When Hf3SnO8 [C2/c] is calculated with SevenNet-l3i5 (machine-learned potential), the energy per atom referenced to the Amm2 atomic arrangement is -2.499 meV per atom.
When BST50 (BaSrTi2O6) [No. 123] is calculated with DFT (r2SCAN) (remark: doubtful: it includes the strain energy of another functional's geometry), the energy per atom referenced to the Amm2 atomic arrangement is 5.504 meV per atom.
We ran PET-OMAD-S (machine-learned potential) on PbSi3C4 [No. 38] (Pm configuration) and found that its energy per atom referenced to the Amm2 atomic arrangement is 0.000 meV per atom.
We ran HSEsol on In3GaP4 [No. 38] (C2 configuration) (remark: doubtful: it includes the strain energy of another functional's geometry) and found that its energy per atom referenced to the Amm2 atomic arrangement is -0.023 meV per atom.
When WMoO5 [No. 12] (C2/m site ordering, fraction of unlike pairs = 71%) is calculated with DFT (PBE) (remark: doubtful: it includes the strain energy of another functional's geometry), the energy per atom referenced to the Amm2 atomic arrangement is -0.172 meV per atom.
When Hf3ZrN2 [Imma] is calculated with DFT (PBEsol) (remark: doubtful: it includes the strain energy of another functional's geometry), the energy per atom referenced to the Amm2 atomic arrangement is 1.804 meV per atom.
When Nb2CN [No. 65] (Cmmm configuration) is calculated with PET-OMAD-S (machine-learned potential), the energy per atom referenced to the Amm2 atomic arrangement is 0.905 meV per atom.
When In4Al2B2Sb3As5 [No. 6] is calculated with DFT-LDA, the energy per atom referenced to the Amm2 atomic arrangement is 10.89 meV per atom.
We ran B3LYP on Hf3ZrO8 [No. 111] (remark: doubtful: it includes the strain energy of another functional's geometry) and found that its energy per atom referenced to the Amm2 atomic arrangement is -0.149 meV per atom.
We ran DFT (PBE) on BaSrZr2O6 [No. 123] (remark: doubtful: it includes the strain energy of another functional's geometry) and found that its energy per atom referenced to the Amm2 atomic arrangement is 2.004 meV per atom.
When In3AlP2N2 [No. 46] is calculated with DFT-LDA (remark: doubtful: it includes the strain energy of another functional's geometry), the energy per atom referenced to the Amm2 atomic arrangement is -31.10 meV per atom.